First-principles data

LaCa<sub>2</sub>Na<sub>4</sub>N<sub>2</sub> [P-3m1, trigonal] / vdW-DF-cx / net magnetization 0.00 Bohr magnetons per atom
NbAl<sub>3</sub>O<sub>6</sub> [P6<sub>3</sub>/mmc, hexagonal] / r²SCAN+rVV10 / modulus of elasticity in shear 133 GPa / E 338 GPa